{"formula": "tetragonal TaAs(101)/cubic AlSb(110) interface", "xc": "r2SCAN+rVV10", "shortest distance across the interface [angstrom]": 2.52, "interface dipole Δ [eV]": 0.471}
{"formula": "Ag(111) deposited on scheelite-type CaWO4(001)", "xc": "r2SCAN+rVV10 with HSE06 band edges", "E_c − E_F at the interface [eV]": 1.09}
{"formula": "In0.75Al0.1875Ga0.0625As0.75Sb0.25/GaAs0.1875Sb0.8125 on GaSb(001)", "xc": "HSE06 + SOC", "CBM of GaAs0.1875Sb0.8125 relative to In0.75Al0.1875Ga0.0625As0.75Sb0.25 [eV]": 0.354, "VBM of In0.75Al0.1875Ga0.0625As0.75Sb0.25 relative to GaAs0.1875Sb0.8125 [eV]": -0.414, "calculated energy gap of In0.75Al0.1875Ga0.0625As0.75Sb0.25 [eV]": 0.431, "calculated energy gap of GaAs0.1875Sb0.8125 [eV]": 0.371}
{"formula": "hexagonal WN(10-10)/cubic MgSe(100) interface", "xc": "r2SCAN+rVV10", "remark": "this method failed a lab check: work of separation", "ideal work of separation [J/m²]": 0.403}
{"formula": "monolayer SnS stacked on monolayer PbI2", "xc": "r2SCAN+rVV10", "interlayer adhesion energy [meV/Å²]": 12.2, "vdW gap width [angstrom]": 3.56, "interface dipole Δ [eV]": 0.0712}
{"formula": "Im-3m Ta(110) on Pmc21 AlInN2(100) [wurtzite (11-20)], fit 2", "xc": "r2SCAN+rVV10", "shortest distance across the interface [angstrom]": 1.96, "interface dipole Δ [eV]": 1.51}
{"formula": "monoclinic ZnWO4(010)/tetragonal CaWO4(101) interface", "xc": "r2SCAN+rVV10", "ideal work of separation [J/m²]": 0.803, "shortest distance across the interface [angstrom]": 2.05, "interface dipole Δ [eV]": 0.701}
{"formula": "orthorhombic Y3TaO7(110)/hexagonal ZnS(10-10) [4H polytype] interface", "xc": "r2SCAN+rVV10", "ideal work of separation [J/m²]": 1.00, "shortest distance across the interface [angstrom]": 1.94, "interface dipole Δ [eV]": -1.02}
{"formula": "P43212 ZnP2(001) on Fm-3m PbSe(100)", "xc": "r2SCAN+rVV10 with HSE06 band edges", "VBM of ZnP2 relative to PbSe [eV]": -0.199, "CBM of ZnP2 relative to PbSe [eV]": 1.61}
{"formula": "Sc2(SeO3)3", "sg": "P63/m", "xc": "r²SCAN", "r2SCAN high-frequency relative permittivity": 3.23}
{"formula": "Cd(0001) deposited on scheelite-type SrMoO4(001)", "xc": "r2SCAN+rVV10 with HSE06 band edges", "E_c − E_F at the interface [eV]": 0.823}
{"formula": "Ca6In2O", "sg": "Fm-3m, cubic", "xc": "r²SCAN", "remark": "the crystal is unstable", "energy released on reaction with solid magnesium [eV per Mg atom]": 0.28}
{"formula": "hexagonal ZnO(10-10)/tetragonal GdVO4(110) interface", "xc": "r2SCAN+rVV10", "ideal work of separation [J/m²]": 0.980, "shortest distance across the interface [angstrom]": 1.98, "interface dipole Δ [eV]": -0.734}
{"formula": "WFeB", "sg": "Pnma", "xc": "r²SCAN", "shear modulus of elasticity [GPa]": 178, "modulus of elasticity [GPa]": 441}
{"formula": "F-43m SiC(110) on Pnma GeSe(001)", "xc": "r2SCAN+rVV10", "ideal work of separation [J/m²]": 1.25, "shortest distance across the interface [angstrom]": 2.03, "interface dipole Δ [eV]": 0.882}
{"formula": "TiSi2(010) [Fddd]/orthorhombic Si2N2O(010) interface", "xc": "r2SCAN+rVV10", "shortest distance across the interface [angstrom]": 1.81, "interface dipole Δ [eV]": -0.607}
{"formula": "tetragonal AlInP2(001) [zincblende (100)]/rhombohedral La4Ti3O12(10-14) interface", "xc": "r2SCAN+rVV10", "ideal work of separation [J/m²]": 1.20, "shortest distance across the interface [angstrom]": 2.18, "interface dipole Δ [eV]": 1.65}
{"formula": "InP/In0.3125Al0.5Ga0.1875As on In0.3125Al0.5Ga0.1875As(001)", "xc": "HSE06 + SOC", "CBM of In0.3125Al0.5Ga0.1875As relative to InP [eV]": 0.304, "VBM of InP relative to In0.3125Al0.5Ga0.1875As [eV]": -0.133, "calculated energy gap of InP [eV]": 1.41, "calculated energy gap of In0.3125Al0.5Ga0.1875As [eV]": 1.58}
{"formula": "rhombohedral Al2O3(01-12)/cubic Na2S(111) heterointerface, lattice match 2", "xc": "r2SCAN+rVV10 with HSE06 band edges", "VBM of Al2O3 relative to Na2S [eV]": -1.98, "CBM of Al2O3 relative to Na2S [eV]": 2.63}
{"formula": "Pnnm OsAs2(010) on F-43m GaP(110)", "xc": "r2SCAN+rVV10 with HSE06 band edges", "VBM of OsAs2 relative to GaP [eV]": -0.301, "CBM of OsAs2 relative to GaP [eV]": -1.26}
{"formula": "Si0.65625Ge0.34375/Si0.15625Ge0.84375 on Si0.28125Ge0.71875(001)", "xc": "HSE06 + SOC", "CBM of Si0.15625Ge0.84375 relative to Si0.65625Ge0.34375 [eV]": 0.465, "VBM of Si0.65625Ge0.34375 relative to Si0.15625Ge0.84375 [eV]": -0.343, "calculated energy gap of Si0.65625Ge0.34375 [eV]": 0.776, "calculated energy gap of Si0.15625Ge0.84375 [eV]": 0.898}
{"formula": "cubic HfMo2(100)/hexagonal NiAs(10-11) interface", "xc": "r2SCAN+rVV10", "ideal work of separation [J/m²]": 4.31, "shortest distance across the interface [angstrom]": 2.46, "work function of HfMo2 minus that of NiAs [eV]": -1.08}
{"formula": "Pm-3n Mo3Ge(110) on Pna21 BeSiN2(010)", "xc": "r2SCAN+rVV10", "remark": "this method failed a lab check: work of separation", "ideal work of separation [J/m²]": 2.99}
{"formula": "Au(110)/single-layer SnS2 contact", "xc": "r2SCAN+rVV10", "work per unit area to rigidly separate the interface [J/m²]": 0.855, "height of the monolayer above the substrate surface [angstrom]": 2.25, "work function Φ of the contact [eV]": 5.04, "vacuum level change (sheet-covered minus bare surface) [eV]": 0.0772}